crystal; symmetry; system; method; remark; result
an isolated pair of neutral C and Ca atoms; -; lowest electronic state found, head-on collision, by centre-of-mass energy; scalar-relativistic CCSD(T); not checked against measurements; "distance of closest approach r0 at E = 1 eV 1.649 Å; distance of closest approach r0 at E = 3 eV 1.456 Å; distance of closest approach r0 at E = 10 eV 1.181 Å; distance of closest approach r0 at E = 30 eV 0.952 Å; distance of closest approach r0 at E = 100 eV 0.730 Å; distance of closest approach r0 at E = 300 eV 0.522 Å"
MoPt2-type WPt2; -; r2SCAN structure, axes a < b < c; LAK + Boltzmann transport with a constant relaxation time; "the same calculation in r2SCAN missed its lab check on Hall coefficients for a constant mean free path; so anisotropic that a polycrystal's value can lie far from the mean"; "ordinary RH at 295 K (H ∥ a, low-field limit, negative if electron-like) 5.05 ×10⁻¹⁰ m³/C; ordinary RH (B ∥ b, B → 0, 295 K) 1.01 ×10⁻¹⁰ m³/C; low-field ordinary Hall coeff. (295 K, B ∥ c, n-type negative) 1.71 ×10⁻¹⁰ m³/C; 295 K ordinary Hall coeff. (low field, avg. over directions, − for electrons, + for holes) 2.59 ×10⁻¹⁰ m³/C"
a-Si3N4 with an areal density of 4.3 per nm² for NH2 and 4.3 per nm² for NH; -; reaction N-H* + Ta(NtBu)(NMe2)3 → N-Ta(NtBu)(NMe2)2* + HNMe2 (Ta(NtBu)(NMe2)3 = (tert-butylimido)tris(dimethylamido)tantalum), 1.16 nm² cell; optB88-vdW//r²SCAN+rVV10; "not checked against measurements; its edge-sharing tetrahedra may be unusually reactive; one patch of a glass that a learned potential made; the slab has a lower form"; "E(adsorbed products) − E(separated reactants) -1.60 eV; energy of the separated products relative to the separated reactants -0.96 eV; ΔE_des (gaseous product) 0.63 eV"
bare TiN(100) versus amorphous SiO2 with 4.1 OH per nm²; -; "initial uptake of bis(tert-butylimido)bis(dimethylamido)molybdenum after the inhibitor ethanol (100 Pa; a layer with a one-molecule gap in each cell wherever it stays), precursor at 10 Pa"; transition-state theory on optB88-vdW//r²SCAN+rVV10 (no better than guessing on published processes); "r2SCAN+rVV10 missed its lab check on sticking probabilities; first steps on ideal surfaces, not a film's selectivity; one patch of a glass that a learned potential made; the limits are for a further step that takes 1 s or no time; the slab has a lower form; this approach missed its lab check on selectivity; uptake on SiO2 may be too high; uptake on TiN(100) may be too low"; "lower end of the estimated range of log10 of the TiN(100) versus SiO2 uptake-rate ratio at 150 °C -27.1; lower end of the estimated range of log10 of the TiN(100) versus SiO2 uptake-rate ratio at 250 °C -26.3; lower end of the estimated range of log10 of the TiN(100) versus SiO2 uptake-rate ratio at 350 °C -25.7; upper end of the estimated range of log10 of the TiN(100)-to-SiO2 uptake rate ratio at 150 °C -24.3; upper end of the estimated range of log10 of the TiN(100)-to-SiO2 uptake rate ratio at 250 °C -21.8; upper end of the estimated range of log10 of the TiN(100)-to-SiO2 uptake rate ratio at 350 °C -20.1"
interstitial O in amorphous In-Ga-Zn oxide (In:Ga:Zn = 5:1:3); -; at a site where it rests at charge 0 as a peroxide ion, with O bonded to In at 2.15 Å, In at 2.15 Å, Ga at 2.33 Å, and O bonded to Ga at 1.91 Å, In at 2.51 Å; DD-PBE0; "a learned potential made the glass; not checked against measurements, and a related check on crystals missed; one site in one model"; "charge-state transition level (0/2-) under the CBM 1.02 eV; charge-state transition level (0/2-) referenced to the VBM 1.94 eV"
Hf in place of one Rh atom in the top plane of the stepped Rh(211) surface; -; -; rev-vdW-DF2; -; "perpendicular height of hafnium measured from the outermost atoms of the clean surface 0.10 Å; shift of Hf from its lattice site 0.16 Å; nearest-neighbor Hf–Rh distance 2.60 Å; Bader effective charge of Hf 1.42 e; maximum displacement of the host atoms 0.06 Å"
Y vacancy on Al-terminated D019 Al3Y(10-11); -; ideal cut, lowest-energy termination; RPBE; "the same calculation in r2SCAN missed its lab check on pure metals' adatoms; its lowest form is Al vacancy plus Al on Y's site; a lower path may exist; may not be converged with the cell's size; this ideal face wouldn't be stable in equilibrium"; "migration energy barrier in the [010] direction 2.78 eV; Q∥ (E_f + Em) for diffusion parallel to [010], stoichiometric crystal at 300 °C 3.20 eV; saddle-point energy for migration along [010] relative to the path's lowest metastable state 2.36 eV"
gas-phase reaction Al(iPr)3 + HF → Al(iPr)2F + C3H8; -; -; CCSD(T)//PBE0-D3(BJ); -; heat of reaction at 298 K (ΔH, negative if exothermic) -212.1 kJ/mol
reduced-density amorphous InGaZnO4 (ρ = 5.53 g cm⁻³); -; "O atom (bonded to 2 Ga and 1 Zn; 2.72 Å from the defect) at an O vacancy (charge +2; the missing O was bonded to 1 In, 2 Ga and 1 Zn; nearest metals Ga at 2.1 Å, Ga at 2.2 Å, In at 2.5 Å, Zn at 2.8 Å and Ga at 3.7 Å)"; r2SCAN meta-GGA; "not checked against measurements; a learned potential made the glass; without the cell's charged background, about 0.2 eV higher per unit of positive charge; with the core hole its sign may differ"; "initial-state ΔBE(O 1s) vs. the O mean in the defect-free film 0.35 eV; O 1s binding energy shift in the initial-state approximation, relative to the same atom without the defect 0.16 eV"
near-interfacial V_O in an amorphous ZrO2/SiO2 bilayer, both layers amorphous; -; 5.6 Å into the amorphous ZrO2 from interface 1, at a site bonded to 3 Zr; r2SCAN meta-GGA; "one site in one model; a lower structure may be missing; the same calculation in HSE06 missed its lab check"; effective electron correlation energy, U_eff, of the defect in charge state +1 0.49 eV
gaseous CoCp(NH3); -; name: ammine(cyclopentadienyl)cobalt; B2GP-PLYP-D3(BJ)//ωB97X-D3(BJ); "not checked against measurements; a structure keeps a stray imaginary mode; the ion is at best metastable; a dipole-bound anion wouldn't show in this basis"; AEA (anion consists of loosely bound fragments) -0.52 eV
AlCl3 adsorbed on the Al/Ni-terminated NiAl(110) surface; -; -; optB88-vdW//rev-vdW-DF2; the same calculation in rev-vdW-DF2 missed its lab check on binding energies; "ΔG_ads (harmonic approximation, 200 °C, 10 Pa) -0.49 eV; ΔG_ads (harmonic approximation, 300 °C, 10 Pa) -0.25 eV; ΔG_ads (harmonic approximation, 400 °C, 10 Pa) 0.00 eV"
4H-carborundum; #186; hydrogen interstitial, net spin 0 μB at charge +1 and 1 μB at charge 0; DD-r²SCAN; one charge is never the lowest (negative U); "charge-state transition level (+/0) referenced to the VBM 2.45 eV; donor ionization energy (+/0) 1.05 eV"
AlN(10-10), with one NH2 on each top Al and one H on each top N; -; band of the N-H stretch of NH bonded to Al and Hf (one mode per cell) at the reacting site after the step N-H* + Hf(NEtMe)4 → N-Hf(NEtMe)3* + HNEtMe, 0.9 nm² cell; DFT (PBEsol); "not checked against measurements; the product may have lower forms; rough, from few k-points"; IR intensity per cell summed over both in-plane directions 12 km/mol
SiO2(101) (α-cristobalite, 4.9 F/nm²); -; etch step (*O)3SiF + HF(g) + HF(g) → (*O)2SiF2 + *OH + HF(g) (HF breaking the Si-O back bond, with a second HF as the proton's relay), 1.63 nm² cell; HSE06-D3(BJ)//r²SCAN+rVV10 with a CCSD(T) cluster correction; r2SCAN+rVV10 missed its lab check on barriers; "E_act (adsorbed reactants → TS) 1.21 eV; ETS (relative to separated reactants) 0.67 eV; activation energy of the reverse reaction starting from the adsorbed products 0.75 eV"
wurtzite AlN with Mg on 8.33% of the cation sites and Hf on 8.33% of the cation sites; -; (0001) film at -1% biaxial strain, one quasi-random Al40Mg4Hf4N48 cell, single domain; r²SCAN+rVV10; not checked against measurements; "33 component of the piezoelectric stress tensor e 1.68 C/m²; 31 component of the piezoelectric stress tensor e -0.71 C/m²; 15 component of the piezoelectric stress tensor e -0.38 C/m²; effective e31 of a clamped film -1.31 C/m²"